a shorted capacitor of polar (Pca21) Hf0.5Zr0.5O2 (001) on Ti-ended TiN(111) and under Pd(111), 8 cation planes thick, ordered alloy, rock-salt TiN and fcc Pd strained to fit the film, abrupt single-domain model, polarization counted from cubic fluorite, polarized away from the top interface, at the interface that the polarization points away from by r2SCAN+rVV10 (remark: not checked against measurements; the top electrode is strained by up to 5.4%; the film became distorted at an interface) => areal number density of film Zr to electrode Pd contacts 11.4 per nm², minimum Zr(film)–Pd(electrode) interatomic distance d_min 3.06 angstrom, average Zr(film)–Pd(electrode) contact distance 3.32 angstrom